DFT results

formula	space group	system	method	remark	top optical phonon [cm⁻¹]
NiCuIn4	P4/mmm	-	DFT (r2SCAN)	without LO-TO splitting	189
SrRhGe3	I4mm	at 10 GPa	DFT (r2SCAN)	without LO-TO splitting	277
AsSI	C2/m	on the lattice of SbSI	rVV10	without LO-TO splitting	348
Ba4Po3S	Pm-3m	-	DFT-PBEsol	without LO-TO splitting	111
AlB2PAs2	Imm2	-	DFT (r2SCAN)	without LO-TO splitting	703
PdCuSc2	Fm-3m	-	vdW-DF2	without LO-TO splitting	210
AgNi2AlO4	I-42m	-	PET-OMat-S (machine-learned potential)	without LO-TO splitting	695
In3SeS	P2/m	-	DFT (r2SCAN)	without LO-TO splitting	210
Cs2RbScF6	Fm-3m	in the unit cell of Cs2RbAlF6	DFT-PBEsol	without LO-TO splitting	561
LiScPb2O6	R3	-	MACE-MPA-0 (machine-learned potential)	without LO-TO splitting	599
Au2ZnGeS4	I-42m	-	vdW-DF-cx	without LO-TO splitting	344
Cd3ZnIn2	P4/mmm	-	DFT-PBEsol	without LO-TO splitting	134
La3SnO	Pm-3m	+1.6% biaxial (001) strain at constant perpendicular cell length	DFT-PBEsol	without LO-TO splitting	351
Ca2AuIn	P4/mmm	-	PET-MAD-S 1.6 (machine-learned potential)	without LO-TO splitting	189
Au2AgZn	P4/mmm	pressure: 12 GPa	hybrid DFT (HSE06)	without LO-TO splitting	200
Zn2STe	R3m	-	DFT (r2SCAN)	without LO-TO splitting	326
MoCo	P4/mmm	-	MACE-MPA-0 (machine-learned potential)	without LO-TO splitting	215
NbRuAl	Cmcm	-	DFT-PBEsol	without LO-TO splitting	466
SrLiSb	P-6m2	in the unit cell of SrLiBi	DFT-PBEsol	without LO-TO splitting	356
Cs2AgAs	Cmcm	+4.5% biaxial (001) strain at constant perpendicular cell length	DFT-PBEsol	without LO-TO splitting	209
GaNbO4	C2/m	-	DFT (r2SCAN)	without LO-TO splitting	919
MgHg4STe4	I-4m2	biaxially strained by +1.5% in the (001) plane	DFT-PBEsol	without LO-TO splitting	260
L12 TaRh3	-	under uniaxial strain of -3.6% in the [110] direction	PET-OMAD-S (machine-learned potential)	without LO-TO splitting	271
Rb4SeS5	Cm	-	DFT-PBEsol	without LO-TO splitting	445
LiLa2NbO6	R3	-	MACE-MPA-0 (machine-learned potential)	without LO-TO splitting	706
WSi	P4/nmm	under uniaxial strain of +1% in the [100] direction	hybrid DFT (HSE06)	without LO-TO splitting	398
In3Ga2P2Sb3	R3m	under uniaxial strain of +1% in the [0001] direction	DFT-PBEsol	without LO-TO splitting	307
MgZn2O3	P3m1	+2% biaxial strain in the (0001) plane	DFT-PBEsol	without LO-TO splitting	566
SrSiF6	R-3	in the unit cell of CaSiF6	r2SCAN+D3(BJ)-ATM	without LO-TO splitting	730
V4GeSn3	Amm2	-	DFT (r2SCAN)	without LO-TO splitting	286
Zn3MoO6	R-3	-	PET-OMat-S (machine-learned potential)	without LO-TO splitting	765
Co2AlGe2	P-3m1	-	HSEsol+SOC	without LO-TO splitting	371